Computed values

| formula | system | functional | remark | effective coordination number of Gd | mean bond length of Gd [Å] | effective coordination number of Hf | mean bond length of Hf [Å] | effective coordination number of O | mean bond length of O [Å] |
|---|---|---|---|---|---|---|---|---|---|
| tetragonal P42/nmc HfO₂ with Gd substituting 6.25% of the cation sites and charge-compensating vacancies on 1.56% of the O sites | 0% biaxial strain relative to the polar phase's (001) plane, lowest-energy orientation for this phase, one Hf₃₀Gd₂O₆₃ SQS cell | r²SCAN+rVV10 | the tetragonal cell is distorted, and is tetragonal only on average | 7.5 | 2.350 | 6.4 | 2.124 | 3.3 | 2.133 |